According to PBEsol, substitutional Cd on the Cu site ($\mathrm{Cd_{Cu}}$) in CuAg$_2$AsO$_4$ in P1 (12.5% Cd) has a calculated gap between the highest occupied and lowest unoccupied levels of 0.000 eV.
At the r²SCAN level, Cd$_8$S$_6$SeTe in R3m shows a calculated gap between the highest occupied and lowest unoccupied levels of 0.122 eV.
At the HSE06 level, a neutral H interstitial in GaAl6P4As3 in R3m (42-atom cell) shows a calculated gap between the highest occupied and lowest unoccupied levels of 0.000 eV.
At the MS-B86bl level, substitutional S on the O site ($\mathrm{S_{O}}$) in ScLuO$_2$ in R-3m (6.25% S) (remark: doubtful) shows a calculated gap between the highest occupied and lowest unoccupied levels of 0.000 eV.
At the PBEsol level, ZnCaBaSb$_2$ in Cmc2$_1$ shows a calculated gap between the highest occupied and lowest unoccupied levels of 0.033 eV.
According to HISS, In$_8$P$_3$As$_4$Sb in R3m has a calculated gap between the highest occupied and lowest unoccupied levels of 0.055 eV.
At the BLYP level, substitutional Cd on the Tl site ($\mathrm{Cd_{Tl}}$) (site 1 of 2) in Tl$_2$NaKBr$_4$ in P2/m (1 in 8) shows a calculated gap between the highest occupied and lowest unoccupied levels of 0.247 eV.
According to HSE06, substitutional Zn on the Si site ($\mathrm{Zn_{Si}}$) in PdRuGeSi in Pmn2$_1$ (1 in 8) has a calculated gap between the highest occupied and lowest unoccupied levels of 0.000 eV.